Computed values

With r2SCAN, we obtain for Ni3S2 in R32 a Drude plasma frequency of 3.2 eV, a root mean square electron velocity on the Fermi surface of 0.35 ×10⁶ m/s, a ħω_ln of 26 meV, a ħω̄_2 of 30 meV, an EPC constant λ × second moment of the phonon energy ⟨ω²⟩ of 150 meV² and a median phonon energy weighted by α²F(ω)/ω of 27 meV.
Calculations on p-type conduction in LaSe2 in P21/c with r²SCAN + spin-orbit coupling (remark: The undoped crystal's own electrons and holes change the coefficient by 10 μV/K or more up to 10¹⁸ per cm³ at 600 K and up to 10¹⁹ at 900 K, and the second set's often at heavier doping and lower temperature too. Those values hang on the gap, and on giving electrons and holes the same relaxation time. r2SCAN usually makes a gap too narrow. HSE06 gives these bands a gap of 0.66 eV) yield a maximum PF/τ at 300 K of 30 ×10¹⁰ W/(m K² s), a maximum PF/τ at 600 K of 58 ×10¹⁰ W/(m K² s) and a maximum PF/τ at 900 K of 80 ×10¹⁰ W/(m K² s).